Simulation summary

SrAuF4 [#140], Cl_F center, 1 in 16
functional: DFT (PBEsol)
substitution energy E_sub: 1.75 eV

Zr2TiC3 [#139], vanadium replacing titanium, 1 in 5
functional: MACE-MPA-0 (machine-learned potential)
substitution energy E_sub: 1.22 eV

Sr2MgIr4Ge3 [P-4m2], Li substituting for Mg, 1 in 4
functional: HSE06 hybrid DFT
substitution energy E_sub: 0.31 eV

ZrNiSi2 [#63], Al_Ni center, 1 in 8
functional: DFT (PBEsol)
remark: doubtful: it relaxed to a cell whose proportions differ from the given one's by over 8%
substitution energy E_sub: 3.25 eV

KNaCuAs [#11], Zn_Cu center, 1 in 8
functional: AM05
remark: doubtful: it includes the strain energy of another functional's geometry
substitution energy E_sub: 0.42 eV

Ca2Pt6Si3 [P31m], In substituting for Si, 1 in 9
functional: HSE06 hybrid DFT
substitution energy E_sub: 1.32 eV

Zr3Ge2 [#127], Nb_Zr center (4-fold site), 1 in 18
functional: DFT (PBEsol)
substitution energy E_sub: 0.46 eV

ordered Mg0.125Cd0.875Te [#42], Sb_Te center (site 1 of 4), 1 in 24
functional: DFT (PBEsol)
substitution energy E_sub: 1.58 eV

WAl12 [#204], vanadium replacing tungsten, 1 in 4
functional: r2SCAN+SOC
remark: doubtful
substitution energy E_sub: -0.04 eV

Ti2Zn5Sn [#55], Mo_Ti center, 1 in 8
functional: N12
remark: doubtful: it includes the strain energy of another functional's geometry
substitution energy E_sub: 0.87 eV

LaCuIn [#157], Ga_In center, 1 in 9
functional: PET-OMAD-S (machine-learned potential)
substitution energy E_sub: -0.02 eV

Au2Cu [#139], Ag_Au center, 1 in 18
functional: r2SCAN+SOC
remark: doubtful: it includes the strain energy of another functional's geometry
substitution energy E_sub: 0.03 eV

Zn2PBr [#115], S_Br center, 1 in 8
functional: r2SCAN+D4
substitution energy E_sub: 0.77 eV

Mg2RuH4 [#63], Mn_Ru center, 1 in 8
functional: HSE06 hybrid DFT
substitution energy E_sub: 2.89 eV

InGeTe [#166], Pb_In center, 1 in 8
functional: HSE06+D3(BJ)
substitution energy E_sub: 1.29 eV

Co2NiB [C2], Pd substituting for Ni, 1 in 8
functional: r2SCAN meta-GGA
remark: doubtful
substitution energy E_sub: 0.82 eV